r²SCAN+rVV10 gives an unsupported (001) thin film of β-phase (C2/m) Ga2O3 with a thickness of 6 cation layers (indexed on a 12.2 × 3.0 × 5.8 Å cell, 2×1 cell, with 2 × (O replaced by NH) on each face per 37 Å² cell) (remark: not checked against measurements) an effective coordination number (ECoN) of cation layer 1, counted from the surface (average of the two surfaces) of 3.9, an effective coordination number (ECoN) of cation layer 2, counted from the surface (average of the two surfaces) of 4.6 and an effective coordination number (ECoN) of cation layer 3, counted from the surface (average of the two surfaces) of 4.9.
LAK on r²SCAN geometries gives an O atom (bonded to 1 In, 1 Ga and 1 Zn; to 1 In, 1 Ga and 2 Zn without the defect; 3.50 Å from the defect) at interstitial H (charge -1; as a hydroxyl; nearest metals Zn at 2.5 Å, Ga at 2.9 Å, In at 2.9 Å, Ga at 2.9 Å and In at 3.0 Å) in amorphous multicomponent oxide with In, Ga and Zn cations in a mole ratio of 3:1:2 (remark: such values missed their lab check; a learned potential made the glass; it may ionize in a larger cell; metals trap two of the electrons, and in HSE06 such forms are almost never as stable as charge +1) a ¹⁷O quadrupole coupling constant (C_Q) of -3.01 MHz.
ωB97M(2) with measured sublimation enthalpies predicts that the reaction Ru(EtCp)(dmpd)(g) + 28 O3(g) → Ru(s) + 14 CO2(g) + 10 H2(g) + 28 O2(g) (dmpd: 2,4-dimethylpentadienyl) (remark: the same calculation in ωB97M-V missed its lab check) has a Δ_rH(298 K) of -108.84 eV.
r²SCAN+rVV10 gives a slab model of the orthorhombic Pca21 Hf0.5Zr0.5O2 (001) surface (free-standing, 6 cation layers) (P_s along c, interleaved Hf and Zr atomic layers, H⁺(ads) on the negative surface and OH⁻(ads) on the positive, 1 each per 26 Å² cell) (remark: not checked against measurements) an average metal–oxygen bond distance for O bonded to 2 cations at the negatively poled surface of 2.01 Å, a mean net atomic charge from Bader analysis for oxygen bonded to 2 cations on the face at the negative end of the polarisation of -1.24 e, an average metal–oxygen bond distance for O bonded to 3 cations at the negatively poled surface of 2.17 Å, a mean net atomic charge from Bader analysis for oxygen bonded to 3 cations on the face at the negative end of the polarisation of -1.35 e, a ⟨d(M–OH)⟩ for μ_2-OH on the P− face of 2.18 Å and a ⟨q_Bader⟩ for OH coordinated by 2 cations on the negative polar face of -0.68 e.
r²SCAN on HSE06 geometries gives Ge on Si's site next to interstitial C in diamond cubic Si (space group Fd-3m) (charge +1, spin 1/2, about Cs symmetry, nucleus: Ge with 4 Si at 2.41 to 2.50 Å, part of the defect, 3.81 Å from the atom with the most spin) (remark: sensitive to the k-mesh) a Voronoi atomic spin population ρ of 0.000 electrons.
ωB97M-V//r²SCAN+rVV10 gives the reaction O-[C5H13O2Si]* + Hf(OtBu)4 → O-Hf(OtBu)3* + [C5H13O2Si]OtBu* (Hf(OtBu)4 = tetrakis(tert-butoxo)hafnium) at a full inhibitor layer of trimethoxy(propyl)silane (bound by Si(nPr)(OMe)3 + H* → SiC5H13O2* + CH4O; 2.5 per nm²) on a-HfO2 with an OH site density of 6.7 sites/nm² (surface cell area 1.19 nm²) (remark: not checked against measurements; a higher saddle may lie on the way; an unconfirmed saddle; crowded by its periodic images; one patch of a glass that a learned potential made) an E_TS − E_IS, with the adsorbed state as initial state (IS) of 2.77 eV.
HISS gives an O vacancy close to the interface between SiO2 and 4H-SiC(11-20) (site in the amorphous SiO2 film, 4.9 Å off interface 1, CN = 2 (Si)) (remark: one site in one model; not converged with the cell's size; the same calculation in HSE06 missed its lab check) a (+2/0) charge transition level above the VBM of 4H-SiC of 1.81 eV.
PBE0-D3(BJ)//ωB97X-D3(BJ) predicts that dissociative ionization of gaseous SnCl(OH)2 by electron impact to give SnCl(OH) + OH⁺ + 2 e⁻ (remark: not checked against measurements) has a reaction threshold energy from thermochemistry at 0 K of 14.71 eV.
transition-state theory on ωB97M(2)//PBE0-D3(BJ) gives the gas-phase reaction Ru(EtCp)Me(CO)2 + NH3 → RuMe(NH2)(CO)2 + EtCpH (remark: not checked against measurements; the saddle lies below the separated products; the barrier from the reactants' complex may be much higher) a log10 of the pseudo-first-order rate constant in s⁻¹ at 100 Pa of co-reactant and 200 °C of -17.5, a log10 of the pseudo-first-order rate constant in s⁻¹ at 100 Pa of co-reactant and 300 °C of -14.1 and a log10 of the pseudo-first-order rate constant in s⁻¹ at 100 Pa of co-reactant and 400 °C of -11.7.
B2GP-PLYP-D3(BJ)//ωB97X-D3(BJ) gives the gas-phase DEA reaction CH2 + e⁻ → CH⁻ + H (remark: not checked against measurements) a reaction threshold energy from thermochemistry at 0 K of 3.13 eV.
ωB97M-V//ωB97X-D3(BJ) predicts that gaseous RuH2(PF3)2 (name: dihydridobis(trifluorophosphine)ruthenium) has a contribution of ruthenium 4d atomic orbitals to the molecular orbital holding the excess electron in the relaxed anion of 74 %, a contribution of ruthenium 5s atomic orbitals to the molecular orbital holding the excess electron in the relaxed anion of 15 %, a contribution of hydrogen 1s atomic orbitals to the molecular orbital holding the excess electron in the relaxed anion of 7 % and a root-mean-square radius of the excess electron's orbital at the optimized anion geometry of 1.3 Å.
HSE06 (partly with r²SCAN force constants) + T-matrix and Boltzmann transport gives a Nb atom occupying a Si lattice site in 4H-SiC (1×10²⁰ cm⁻³ defects of charge +1 on quasi-cubic Si sites of the 4H lattice, mean over crystal directions, ignoring scattering by free carriers) (remark: the same calculation in r2SCAN missed its lab check on dopants that give free carriers; from a small supercell, whose images affect the defect strongly) a lattice thermal conductivity at 300 K with defect scattering from the mass difference only of 206 W/mK.
r²SCAN+rVV10 predicts that sphalerite-type AlN with Zn and Mo occupying 12.5% and 4.17% of the cation sublattice, respectively (fully relaxed, single Al40Zn6Mo2N48 SQS) has an ECN(Al) of 3.9, a mean bond length around Al of 1.889 Å, an ECN(Zn) of 3.7, a mean bond length around Zn of 2.001 Å, an ECN(Mo) of 3.9 and a mean bond length around Mo of 1.864 Å.
rev-vdW-DF2//r²SCAN+rVV10 gives the reaction O-[C3H9Si]* + Mo(NtBu)2(NMe2)2 → O-Mo(NtBu)2(NMe2)* + [C3H9Si]NMe2 (Mo(NtBu)2(NMe2)2 = bis(tert-butylimido)bis(dimethylamido)molybdenum) at a full inhibitor layer of (dimethylamino)trimethylsilane (bound by SiMe3(NMe2) + H* → SiC3H9* + C2H7N; 2.7 per nm²), less one molecule per cell, on a-Al2O3 with an OH site density of 7.2 sites/nm² (surface cell area 1.11 nm²) (remark: not checked against measurements; crowded by its periodic images; one patch of a glass that a learned potential made; the slab has a lower form) an E_TS − E_IS, with the adsorbed state as initial state (IS) of 1.72 eV.
rev-vdW-DF2 + harmonic transition-state theory predicts that outward diffusion of H at the Ni-terminated δ-Ni2Si(100) surface (axes b < a < c, 1.9 H atoms/nm², from its most stable site up to 2.15 Å deep to that on the surface, no tunneling) (remark: not checked against measurements) has a decadic logarithm of the 200 °C rate coefficient in s⁻¹ of 11.9, a decadic logarithm of the 300 °C rate coefficient in s⁻¹ of 12.1 and a decadic logarithm of the 400 °C rate coefficient in s⁻¹ of 12.3.
rev-vdW-DF2 gives the band of the Si-O stretch of OH bonded to Si (mixed with the motion of the slab's own bonds; the higher in wavenumber of 2 such; one mode per cell) at the reacting site after the step O-H* + Hf(MeCp)2Me(OMe) → O-Hf(MeCp)2(OMe)* + CH4 on α-cristobalite SiO2(101) surface with 4.9 single silanol groups per nm² (1.6 nm² surface cell) (remark: not checked against measurements; the product may have lower forms) an I_IR per cell (E ⊥ surface) of 8.1 km/mol.